First-principles data

We ran r2SCAN+rVV10 on Zn2TiSnO6 (space group R3) and found that its formation energy from the elements is -2.24 eV/atom.
When Zn₂Al₂Se₅ (space group P3̄m1, #164) is calculated with HSE12s, the computed lowest direct band-gap energy E_dir is 1.566 eV.
When Cd₂MgTe₃ (space group Imm2, #44) is calculated with GGA-PBEsol (remark: without LO-TO splitting), the maximum zone-center phonon frequency (no LO-TO splitting) is 248 1/cm.
When NaMg2InSe4 (space group I-42m) is calculated with PET-OMAD-S (machine-learned potential), the bulk modulus B0 is 38 GPa.